With r2SCAN+rVV10, we obtain for an O atom (bonded to C, and to Si of the surface) of intact adsorbed butanal on dried amorphous SiO2 substrate with exposed, strained silicon sites and 1.4 × 10¹⁴ free OH groups per cm² (coverage 0.69 per nm²) (remark: one small patch, and a learned potential made the glass; the surface is metastable, as it has a lower form; at best metastable, as a reacted form is lower) a bond length O-C of 1.24 Å, a bond length O-Si (to the surface) of 1.84 Å and a height above the adsorbate-free surface's top heavy atom of 0.2 Å.
With r2SCAN+rVV10, we obtain for an O atom (in CO; bonded to C) of the adsorbed product of the step Ru(dmbd)(CO)3 → Ru(dmbd)(CO)2* + CO* (dmbd = 2,3-dimethylbutadiene) on Ru(0001)-p(2×2)-O (θ = 1/4, hcp sites) (coverage 0.99 per nm²) (remark: the product may have lower forms) a bond length O-C of 1.15 Å and a height above the adsorbate-free surface's top heavy atom of 1.9 Å.
Calculations on an O atom (bonded to C) of intact adsorbed CO on Ir(111), with a quarter layer of O in fcc hollows (2×2) (coverage 0.98 per nm²) with r2SCAN+rVV10 yield a bond length O-C of 1.14 Å and a height above the adsorbate-free surface's top heavy atom of 1.9 Å.
With HSE06 at r2SCAN's lattice, we obtain for a pair made of an interstitial oxygen atom and an interstitial fluorine atom in 4H-SiC (4H polytype, charge +1, Cs symmetry) a bond length O-C (at the defect) of 1.384 Å and a bond length F-C (at the defect) of 1.425 Å.
Calculations on an O atom (bonded to C and Al; accepting an H bond from O) of intact adsorbed AlMe2(OiPr) on silicon (100) surface (2×1) whose dimers each carry one hydrogen atom and one OH group, with all the groups on the same side of the row (coverage 0.85 per nm²) with r2SCAN+rVV10 yield a bond length O-C of 1.42 Å, a bond length O-Al of 1.76 Å, a hydrogen-bond length from H to its acceptor (accepted from O) of 1.63 Å and a height above the adsorbate-free surface's top heavy atom of 1.4 Å.
Calculations on an O atom (in C2H6HfO2; bonded to C and Hf, and to Hf of the surface) of the adsorbed product of the step O-H* + O-Hf(OMe)3* → (O)2Hf(OMe)2* + MeOH (earlier: Hf(OMe)4 monomer binds at O-H and loses OMe as MeOH) on HfO2(-111) (monoclinic, hydroxylated, 2.3 terminal OH nm⁻² + 2.3 bridging OH nm⁻²) (coverage 0.76 per nm²) with r2SCAN+rVV10 (remark: the product may have lower forms) yield a bond length O-C of 1.43 Å, a bond length O-Hf of 2.12 Å, a bond length O-Hf (to the surface) of 2.17 Å and a height above the adsorbate-free surface's top heavy atom of 0.4 Å.
With r2SCAN+rVV10, we obtain for an O atom (bonded to C, and to Mo of the surface) of intact adsorbed CO2 on Mo(110) surface with a 1/2 ML (2×1) oxygen overlayer in threefold sites (coverage 0.89 per nm²) a bond length O-C of 1.26 Å, a bond length O-Mo (to the surface) of 2.27 Å and a height above the adsorbate-free surface's top heavy atom of 1.1 Å.
With r2SCAN+rVV10, we obtain for an O atom (in C2H5O; bonded to C, and to Si of the surface) of reacted EtOH (split into C2H5O (on Si) and H (on N)) on bare β-Si3N4 (0001) surface (coverage 0.67 per nm²) (remark: the surface is metastable, as it has a lower form; other products may be lower) a bond length O-C of 1.43 Å, a bond length O-Si (to the surface) of 1.60 Å and a height above the adsorbate-free surface's top heavy atom of 1.2 Å.
With r2SCAN+rVV10, we obtain for an O atom (in a molecule with no bond to the surface; bonded to C; accepting 2 H bonds from O) of intact adsorbed HCOOH on (0001)-oriented α-Al2O3 with its surface hydroxylated to 15.3 bridging OH per nm² (coverage 0.73 per nm²) a bond length O-C of 1.22 Å, a shortest hydrogen-bond length from H to its acceptor (accepted from O) of 1.98 Å and a height above the adsorbate-free surface's top heavy atom of 2.6 Å.
Calculations on an O atom (bonded to C, and to 2 Al of the surface) of intact adsorbed HCHO on clean NiAl(110) surface (coverage 1.08 per nm²) with r2SCAN+rVV10 yield a bond length O-C of 1.46 Å, a bond length O-Al (to the surface) of 1.91 Å and a height above the adsorbate-free surface's top heavy atom of 1.3 Å.
Calculations on an O atom (in C8H10O2Ru; bonded to C, and to 2 W of the surface) of the adsorbed product of the step Ru(dmbd)(CO)3 → Ru(dmbd)(CO)2* + CO* (dmbd = 2,3-dimethylbutadiene) on clean W(110) (coverage 0.88 per nm²) with r2SCAN+rVV10 (remark: the product may have lower forms) yield a bond length O-C of 1.36 Å, a shortest bond length O-W (to the surface) of 2.15 Å, a longest bond length O-W (to the surface) of 2.24 Å and a height above the adsorbate-free surface's top heavy atom of 1.7 Å.
With r2SCAN+rVV10, we obtain for an O atom (in C5HF6O2; bonded to C, and to Ga of the surface; one of 2 alike) of reacted hexafluoroacetylacetone (enol) (split into C5HF6O2 (on Ga) and H (on O)) on amorphous InGaZnO4 surface at a coverage of 6.9 OH per nm² (coverage 0.86 per nm²) (remark: one small patch, and a learned potential made the glass; the surface is metastable, as it has a lower form; other products may be lower) a bond length O-C of 1.24 Å, a bond length O-Ga (to the surface) of 2.26 Å and a height above the adsorbate-free surface's top heavy atom of -0.2 Å.
Calculations on an O atom (in CO; bonded to C; one of 2 alike) of reacted Mo(CO)6 (split into C4MoO4 (on Rh) and 2 × CO (on Rh)) on bare Rh(111) (coverage 1.01 per nm²) with r2SCAN+rVV10 (remark: other products may be lower) yield a bond length O-C of 1.18 Å and a height above the adsorbate-free surface's top heavy atom of 2.6 Å.
With r2SCAN+rVV10, we obtain for an O atom (in CO; bonded to C) of reacted W(CO)6 (split into C5O5W (on Co and Si) and CO (on Co)) on bare CoSi2(111), ending in a Si-Co-Si trilayer (coverage 0.91 per nm²) (remark: other products may be lower) a bond length O-C of 1.15 Å and a height above the adsorbate-free surface's top heavy atom of 2.6 Å.
Calculations on an O atom (in C2F3O2; bonded to C, and to Zr of the surface; one of 2 alike) of the adsorbed product of the step OH* + CF3COOH → O2CCF3* + H2O on (-111)-oriented monoclinic ZrO2 after surface hydroxylation (4.5 × 10¹⁴ OH/cm² in bridging sites) (coverage 0.75 per nm²) with r2SCAN+rVV10 (remark: the product may have lower forms) yield a bond length O-C of 1.26 Å, a bond length O-Zr (to the surface) of 2.27 Å and a height above the adsorbate-free surface's top heavy atom of 0.4 Å.
Calculations on an O atom (in C8H10O2Ru; bonded to C, and to Co of the surface; one of 2 alike) of the adsorbed product of the step Ru(dmbd)(CO)3 → Ru(dmbd)(CO)2* + CO* (dmbd = 2,3-dimethylbutadiene) on bare Co(0001) (coverage 1.19 per nm²) with r2SCAN+rVV10 (remark: the product may have lower forms) yield a bond length O-C of 1.23 Å, a bond length O-Co (to the surface) of 2.12 Å and a height above the adsorbate-free surface's top heavy atom of 2.1 Å.
Calculations on an O atom (bonded to C and Hf, and to Ti of the surface; one of 4 alike) of intact adsorbed Hf(OMe)4 on clean TiN(100) surface (coverage 0.86 per nm²) with r2SCAN+rVV10 yield a bond length O-C of 1.41 Å, a bond length O-Hf of 2.06 Å, a bond length O-Ti (to the surface) of 2.21 Å and a height above the adsorbate-free surface's top heavy atom of 2.1 Å.
With r2SCAN+rVV10, we obtain for an O atom (bonded to C and Bi; one of 3 alike) of gaseous tris(tert-butoxo)bismuth (Bi(OtBu)3) (isolated molecule) a bond length O-C of 1.44 Å and a bond length O-Bi of 2.05 Å.
Calculations on an O atom (bonded to C and Al; one of 3 alike) of gaseous trimethoxoaluminium (Al(OMe)3) (isolated molecule) with r2SCAN+rVV10 yield a bond length O-C of 1.41 Å and a bond length O-Al of 1.68 Å.
Calculations on an O atom (in C4H9O; bonded to C, and to Si of the surface) of reacted butanal (turned into C4H9O (with H from the slab, on Si)) on Si0.5Ge0.5(100)-(2×1), with one H on each dimer atom (coverage 0.82 per nm²) with r2SCAN+rVV10 (remark: one random arrangement of the alloy; other products may be lower) yield a bond length O-C of 1.44 Å, a bond length O-Si (to the surface) of 1.65 Å and a height above the adsorbate-free surface's top heavy atom of 1.6 Å.